DFT results

Within HISS, Ag3LaLuSc in #139 is found to have a calculated bandgap of 0.0 eV.
LaLuScAu3 in I4/mmm was studied in HISS, where its calculated bandgap equals 0.0 eV.